Calculated properties

Task: estimate the HSE06 result for Be on Ga's site next to Mn on Ga's site in wurtzite GaN (space group P63mc) (charge -1, spin 2, about Cs symmetry, nucleus: Ga with 4 N at 1.94 to 1.97 Å, 3.1 Å from the atom with the most spin, mean of 2 alike) (remark: the isotropic part lacks core polarization).
Answer: gallium-69 hyperfine parameter along the principal axis of weakest coupling 20.4 MHz, ⁶⁹Ga A-tensor eigenvalue of intermediate magnitude 20.6 MHz and largest-magnitude principal value of the ⁶⁹Ga hyperfine tensor 23.5 MHz

Task: estimate the HSE06 result for a $\mathrm{Ti_{i}}$ center in gallium arsenide GaAs (charge +2, spin 1, about C3v symmetry, nucleus: Ga with 4 As at 2.38 to 2.56 Å and 1 Ti at 2.66 Å, 2.66 Å from the atom with the most spin, mean of 3 alike) (remark: the isotropic part lacks core polarization).
Answer: gallium-69 hyperfine parameter along the principal axis of weakest coupling -31.8 MHz, ⁶⁹Ga A-tensor eigenvalue of intermediate magnitude -41.5 MHz and largest-magnitude principal value of the ⁶⁹Ga hyperfine tensor -41.9 MHz